First-principles data

When Ta_Nb at the 180° (11-20) DW in R3c-LiNbO3 (Y-wall geometry, charge state 0, defect at (0.5, 0.5, 0.5) in the paraelectric parent's rhombohedral setting, one defect per 82 Å² of wall area) is calculated with r²SCAN+rVV10 (remark: not checked against measurements), the defect–domain-wall binding energy (positive = attractive) is 0.045 eV and the abs(ΔE) between the two domains is 0.000 eV.